substitutional indium (In_Hf) near the interface in an amorphous HfO2-on-In3GaZn2O8 stack, both layers amorphous (1.2 Å from interface 2 in a-HfO2, coordinated by 6 O) was studied in TASK (remark: one site in one model; shallow levels aren't counted), where its equilibrium charge state for E_F = E_VBM of a-In3GaZn2O8 equals 1 e and its stable charge state with the Fermi level at the conduction band minimum of a-In3GaZn2O8 equals -1 e.